r2SCAN gives Hf6CP2 (P21/c) a mean atoms-in-molecules (AIM) charge on Hf of 1.07 e, a mean atoms-in-molecules (AIM) charge on C of -2.19 e and a mean atoms-in-molecules (AIM) charge on P of -2.10 e. r2SCAN+rVV10 predicts that gallium bismide (GaBi) (C2/m) has a mean atoms-in-molecules (AIM) charge on Ga of 0.03 e and a mean atoms-in-molecules (AIM) charge on Bi of -0.03 e. r2SCAN+U gives Sr2Mn(PO4)(P2O7) (P21/c) a mean atoms-in-molecules (AIM) charge on Sr of 1.71 e, a mean atoms-in-molecules (AIM) charge on Mn of 1.94 e, a mean atoms-in-molecules (AIM) charge on P of 3.87 e and a mean atoms-in-molecules (AIM) charge on O of -1.54 e. r2SCAN predicts that Ti2S3 (P-31c) has a mean atoms-in-molecules (AIM) charge on Ti of 1.69 e and a mean atoms-in-molecules (AIM) charge on S of -1.13 e. r2SCAN gives LiAgPd2F6 (R3) a mean atoms-in-molecules (AIM) charge on Li of 0.93 e, a mean atoms-in-molecules (AIM) charge on Ag of 0.78 e, a mean atoms-in-molecules (AIM) charge on Pd of 1.30 e and a mean atoms-in-molecules (AIM) charge on F of -0.72 e. r2SCAN+rVV10 predicts that AuSn2GeTe4 (P2/m) has a mean atoms-in-molecules (AIM) charge on Au of -0.17 e, a mean atoms-in-molecules (AIM) charge on Sn of 0.65 e, a mean atoms-in-molecules (AIM) charge on Ge of 0.41 e and a mean atoms-in-molecules (AIM) charge on Te of -0.39 e. r2SCAN gives HfPt4Zn2In (P4/mmm) a mean atoms-in-molecules (AIM) charge on Hf of 1.92 e, a mean atoms-in-molecules (AIM) charge on Pt of -0.99 e, a mean atoms-in-molecules (AIM) charge on Zn of 0.54 e and a mean atoms-in-molecules (AIM) charge on In of 0.96 e. r2SCAN+U predicts that SrCr(AsO4)2 (C2/m) has a mean atoms-in-molecules (AIM) charge on Sr of 1.72 e, a mean atoms-in-molecules (AIM) charge on Cr of 2.16 e, a mean atoms-in-molecules (AIM) charge on As of 2.83 e and a mean atoms-in-molecules (AIM) charge on O of -1.19 e. r2SCAN gives Na2BeCl4 (Pnma) a mean atoms-in-molecules (AIM) charge on Na of 0.89 e, a mean atoms-in-molecules (AIM) charge on Be of 1.73 e and a mean atoms-in-molecules (AIM) charge on Cl of -0.88 e. r2SCAN predicts that α-copper(II) orthovanadate (P-1) has a mean atoms-in-molecules (AIM) charge on Cu of 1.27 e, a mean atoms-in-molecules (AIM) charge on V of 2.26 e and a mean atoms-in-molecules (AIM) charge on O of -1.04 e. r2SCAN+rVV10 gives C18H10N2S2 (Pmn21) a mean atoms-in-molecules (AIM) charge on C of 0.08 e, a mean atoms-in-molecules (AIM) charge on H of 0.07 e, a mean atoms-in-molecules (AIM) charge on N of -1.28 e and a mean atoms-in-molecules (AIM) charge on S of 0.18 e. r2SCAN gives La3Au8In3 (Immm) a mean atoms-in-molecules (AIM) charge on La of 1.70 e, a mean atoms-in-molecules (AIM) charge on Au of -0.76 e and a mean atoms-in-molecules (AIM) charge on In of 0.33 e. r2SCAN gives vanadium monophosphide (VP) (Pnma) a mean atoms-in-molecules (AIM) charge on V of 1.14 e and a mean atoms-in-molecules (AIM) charge on P of -1.14 e. r2SCAN predicts that Sc5NbGa6 (C2/m) has a mean atoms-in-molecules (AIM) charge on Sc of 1.32 e, a mean atoms-in-molecules (AIM) charge on Nb of 0.35 e and a mean atoms-in-molecules (AIM) charge on Ga of -1.16 e. r2SCAN+U predicts that Fr2PuO3 (Cmc21) has a mean atoms-in-molecules (AIM) charge on Fr of 0.83 e, a mean atoms-in-molecules (AIM) charge on Pu of 2.28 e and a mean atoms-in-molecules (AIM) charge on O of -1.32 e. r2SCAN predicts that BaRhGe (P21/c) has a mean atoms-in-molecules (AIM) charge on Ba of 1.26 e, a mean atoms-in-molecules (AIM) charge on Rh of -0.93 e and a mean atoms-in-molecules (AIM) charge on Ge of -0.33 e. r2SCAN predicts that Au5Zn4Bi (P4/mmm) has a mean atoms-in-molecules (AIM) charge on Au of -0.58 e, a mean atoms-in-molecules (AIM) charge on Zn of 0.64 e and a mean atoms-in-molecules (AIM) charge on Bi of 0.36 e. r2SCAN gives YMo2Fe10 (Immm) a mean atoms-in-molecules (AIM) charge on Y of 1.67 e, a mean atoms-in-molecules (AIM) charge on Mo of 0.19 e and a mean atoms-in-molecules (AIM) charge on Fe of -0.20 e. r2SCAN gives Y4Mg3Ir (P4/mmm) a mean atoms-in-molecules (AIM) charge on Y of 1.20 e, a mean atoms-in-molecules (AIM) charge on Mg of -0.73 e and a mean atoms-in-molecules (AIM) charge on Ir of -2.58 e. r2SCAN+rVV10 gives ZrSnBi (P4/nmm) a mean atoms-in-molecules (AIM) charge on Zr of 1.35 e, a mean atoms-in-molecules (AIM) charge on Sn of -0.53 e and a mean atoms-in-molecules (AIM) charge on Bi of -0.82 e. r2SCAN+U predicts that α-NaMnO2 (C2/m) has a mean atoms-in-molecules (AIM) charge on Na of 0.87 e, a mean atoms-in-molecules (AIM) charge on Mn of 1.77 e and a mean atoms-in-molecules (AIM) charge on O of -1.32 e. r2SCAN+rVV10 gives Rb3Y3HfSe8 (R-3m) a mean atoms-in-molecules (AIM) charge on Rb of 0.80 e, a mean atoms-in-molecules (AIM) charge on Y of 1.97 e, a mean atoms-in-molecules (AIM) charge on Hf of 2.15 e and a mean atoms-in-molecules (AIM) charge on Se of -1.31 e. r2SCAN+rVV10 predicts that Rb3K4AgCl8 (C2/m) has a mean atoms-in-molecules (AIM) charge on Rb of 0.84 e, a mean atoms-in-molecules (AIM) charge on K of 0.85 e, a mean atoms-in-molecules (AIM) charge on Ag of 0.63 e and a mean atoms-in-molecules (AIM) charge on Cl of -0.82 e. r2SCAN+U predicts that NaMnAlF6 (P-31c) has a mean atoms-in-molecules (AIM) charge on Na of 0.90 e, a mean atoms-in-molecules (AIM) charge on Mn of 1.69 e, a mean atoms-in-molecules (AIM) charge on Al of 2.64 e and a mean atoms-in-molecules (AIM) charge on F of -0.87 e.